Computed values

compound; space group; system; method; average screening-induced shift of the nickel 2p3/2 level [eV]
La2MgNi2; P4/mbm; element: Ni; r2SCAN; -0.09
Hf2NiRh5; P4/mmm; element: Ni; r2SCAN; -0.43
La3NiN3; P4/mmm; element: Ni; r2SCAN; -0.04
TbNi2CuSi6; Cmcm; element: Ni; r2SCAN; 0.07